DFT results

Compound  Symmetry  Method  Direct optical absorption onset E_onset at 1 μm⁻¹ [eV]  Theoretical excess of the optical onset over the energy gap [eV]  Direct optical absorption onset E_onset at 10 μm⁻¹ [eV]  α at 589 nm (direct transitions only) [per μm]  Maximum theoretical PV efficiency for a 0.5-micrometer-thick absorber (direct absorption only) [%]
C₁₄H₂₆Mo₂N₃NaO₁₇  P1, No. 1  r²SCAN+U+rVV10 shifted to the HSE06 gap  3.69  0.01  3.69  0.00  0.6
BaCaF₇Fe  P2/c, No. 13  r²SCAN+U shifted to the HSE06 gap  5.42  0.15  6.24  0.00  0.0
O₈Pt₃Sr₂  C2/m, No. 12  r²SCAN shifted to the HSE06 gap  3.02  0.18  4.07  0.00  4.0
Fe₂O₁₆P₄Pb₃  P2₁/c, No. 14  r²SCAN+U shifted to the HSE06 gap  3.65  0.05  4.04  0.00  0.7